Simulation summary

| Formula | Symmetry | Functional | Result |
|---|---|---|---|
| BrCl | Cmcm | r2SCAN+rVV10 | hull distance 0.0 meV per atom; atomisation energy per atom 1.53 eV/atom; density 3.41 g/cm^3 |
| YPd8Cu4 | I4/mmm | r2SCAN | V/N 14.9 Å3/atom |
| Tl2FeBr2F2 | C2/m | r2SCAN+U+rVV10 | m_e* at 18° from [101] 0.36 m_e; electron effective mass m_e* along the b direction 0.44 m_e; m_e* at 12° from [10−1] 0.76 m_e |
| La5YCu6 | Immm | r2SCAN | interband imaginary permittivity ε″ at 3 eV 9.3; interband imaginary permittivity ε″ at 5 eV 8.1 |
| CuGe2P3 | Cc | r2SCAN | VB1–VB2 splitting 0.18 eV |
| Y4Bi2AsS | P2/m | r2SCAN+rVV10 | first-neighbor distance r(Y–As) 2.89 Å; first-neighbor distance r(Y–S) 2.90 Å; first-neighbor distance r(Y–Bi) 3.08 Å |
| Pt3Cd | Pm-3m | r2SCAN | density of states at the Fermi level 0.99 per eV per atom |
| Co | Im-3m | r2SCAN | average net Bader charge per Co atom 0.00 e |